Calculated properties

compound  symmetry  case  method  result
InGa4AlN6  R3, No. 146  -  PBEsol  computed widest gap near the Fermi level 1.704 eV; computed gap between filled and empty levels 1.704 eV
SrMgAl4 (10-10)  P6/mmm, No. 191  slab thickness = 16.1 Å  PBEsol  density of states within about 0.2 eV of the Fermi level 0.636 states/eV per atom
Au2Ag3Cu2  Cmmm, No. 65  -  PBEsol  volume 15.3 Å³/atom
SrTe3 (100)  P-421m, No. 113  slab thickness = 7.8 Å  LDA  computed band gap 1.05 eV